- monoclinic HfVS4 (P2/m, #10): LDA (remark: doubtful: it includes the strain energy of another functional's geometry) formation energy per atom -1.25 eV/atom